DFT results

formula; symmetry; system; method; remark; result
zinc-blende GeSi; -; Pt replacing Si, chemically ordered alloy, most stable configuration at every charge state; DFT-r2SCAN; "the same atoms are lower as another defect; the spin is unsure; not checked against measurements"; "V_rel (q = 0) 1.0 Å³; min. slope of formation energy vs. (001) biaxial tensile strain across orientational variants of the defect, charge 0 -79 meV/%; largest (most positive or least negative) strain derivative of the formation energy among defect orientations, (001) biaxial tension, q = 0 137 meV/%; dE_f/dε for uniaxial stress ∥ [110] (ε > 0 in tension, q = 0, min. over orientations) -38 meV/%; maximum ∂E_form/∂ε over orientations, uniaxial tension along [110] with lateral relaxation, charge state 0 66 meV/%"
amorphous InGaZnO4 of low density (5.24 g/cm³); -; "Ga atom (neighbours O at 1.85, 1.88, 2.02 and 2.09 Å; H at 1.68 Å; nearest metal Zn at 3.13 Å; 1.68 Å from the defect) at an O vacancy holding one H (charge -1; as H on metal; the missing O was bonded to 1 In, 1 Ga and 1 Zn; nearest metals Zn at 1.5 Å, Ga at 1.9 Å, In at 2.2 Å, Zn at 2.7 Å and In at 3.1 Å)"; r²SCAN ΔSCF; "not checked against measurements; a learned potential made the glass; metals trap two of the electrons, and in HSE06 such forms are almost never as stable as charge +1; without the cell's charged background, about 0.2 eV higher per unit of positive charge"; ΔE_B(Ga 2p) with respect to the pristine-film Ga average -0.11 eV
alpha-quartz SiO2; P3221; B on Si's site, net spin 2 μB at charge +1 and 1 μB at charge 0, in a metastable form at charge 0; DD-r²SCAN; "the same atoms are lower as another defect; such values missed their lab check"; "Franck–Condon relaxation energy in charge state +1 after a vertical transition from charge state 0 1.58 eV; dimensionless Huang–Rhys coupling constant S for the defect relaxing in charge state +1 from its charge 0 geometry 32; effective phonon energy at charge +1, +1/0 configuration coordinate 43 meV; Franck–Condon relaxation energy in charge state 0 after a vertical transition from charge state +1 2.17 eV; dimensionless Huang–Rhys coupling constant S for the defect relaxing in charge state 0 from its charge +1 geometry 53; effective phonon energy at charge 0, +1/0 configuration coordinate 37 meV"
the gas-phase reaction InEt2(hmds) → InHEt(hmds) + C2H4; -; hmds: bis(trimethylsilyl)amido; ωB97M(2)//PBE0-D3(BJ); not checked against measurements; one-step enthalpic barrier at 298 K 178.0 kJ/mol